Crystal & Case & Method & Remark & Highest occupied energy level vs. that of the ferroelectric Pca2_1 film, aligned on the anions [eV] & Lowest unoccupied level relative to that of the polar Pca21 film, aligned at the anions [eV] \\
\hline
La/Ta co-substituted Pca2₁ Hf$_{0.5}$Zr$_{0.5}$O$_{2}$ (La on 6.25% of cation sites, Ta on 6.25% of cation sites) & on a (001) polar-phase template at -2% epitaxial strain, in its own energetically favored orientation, one Hf$_{14}$Zr$_{14}$La$_{2}$Ta$_{2}$O$_{64}$ quasirandom configuration & HSE06 on r2SCAN+rVV10 geometries & not checked against measurements & -0.05 & -0.06 \\
titanium-doped HfO$_{2}$ in the polar Pca2_1 phase, Ti on 12.5% of cation sites & on a (111) polar-phase template at 0% epitaxial strain, in its own energetically favored orientation, one Hf$_{28}$Ti$_{4}$O$_{64}$ quasirandom configuration & HSE06 on r2SCAN+rVV10 geometries & not checked against measurements & 0.00 & 0.00 \\